First-principles data

crystal; space group; case; method; remark; result
O7 V2 Y2; C2/m; S incorporated on the O sublattice (site 3 of 3), substituted fraction x = 1/21; r2SCAN meta-GGA; -; "cell spin magnetic moment 6 μB; maximum spin magnetic moment on a single atom 1.238 μB"
In6 Y9 Zr1; P1; far configuration; MS0; -; electronic DOS in a window of about ±0.4 eV centered on the Fermi energy 0.899 states/eV per atom
uranyl fluoride; R-3m; isolated sheet, 1L; SOGGA; -; E_vac − E_CBM 6.29 eV
Au1 Ir1 V6; Pm-3; neutral Au-site vacancy, 32-atom host supercell, chemical potentials taken from the elemental phases; HSE06 hybrid DFT; doubtful: it includes the strain energy of another functional's geometry; defect formation energy 4.02 eV
MgGa3; Pm-3m; -; N12; doubtful; electronic DOS in a window of about ±0.4 eV centered on the Fermi energy 0.411 states/eV per atom
Ga1 In3 La3; P-1; neutral La-site vacancy (8-fold site), calculated in a cell of 28 atoms; mBEEF; -; electronic DOS in a window of about ±0.4 eV centered on the Fermi energy 0.794 states/eV per atom
Ca5 Ge1 Zn4(110) surface; P4/mmm; 5.1 Å thin film; r2SCAN+SOC; -; calculated band-gap energy 0.00 eV
ordered Mg0.25Cd0.75Te(010) surface; Cm; 11.5 Å thin film; SOGGA; doubtful: it includes the strain energy of another functional's geometry; surface formation energy 0.26 J/m²
SrPdSi2Ge; C2; -; r2SCAN meta-GGA; -; "crystal density 5.571 g/cc; average nearest-neighbor distance ⟨dNN⟩ 2.625 Å; mean interatomic distance between silicon and its 4 nearest neighbouring atoms 2.551 Å; mean interatomic distance between germanium and its 4 nearest neighbouring atoms 2.542 Å"
C1 Nb1 Ti1(11-20) surface; R3m; 7.7 Å thin film; HSE06 hybrid DFT; -; calculated band-gap energy 0.00 eV
Cd1 Li2 Se4 Si1; I-42m; -; r2SCAN0; -; mean atomic volume 23.6 Å³ per atom
Bi3 Ge1 Pd4 Sr2; P-4m2; neutral Bi-site vacancy (5-fold site), calculated in a cell of 30 atoms; GGA-PBEsol; -; electronic DOS in a window of about ±0.4 eV centered on the Fermi energy 0.554 states/eV per atom
Ca1 N2 Ti1; Pmmn; Si incorporated on the N sublattice (6-fold site), substituted fraction x = 1/16; BLYP; doubtful; "cell spin magnetic moment 0.333 μB; maximum spin magnetic moment on a single atom 0.179 μB"
HfZr4NbN6; P3m1; H substituting for N (site 6 of 6), 1 in 18; TM; doubtful: it includes the strain energy of another functional's geometry; ΔE_sub 1.90 eV
Al1 Cu1 Ga4; I4/mcm; -; DFT-LDA; doubtful: it includes the strain energy of another functional's geometry; E_form -0.04 eV/atom
iridium monoboride; -; (11-20)-oriented film, thickness of about 14 Å, with substitution of the outermost Ir by Rh; GGA-PBEsol; -; "average nearest-neighbor distance ⟨dNN⟩ 2.149 Å; thickness excluding van der Waals radii 11.93 Å; substituent–host NN distance in the slab 2.038 Å"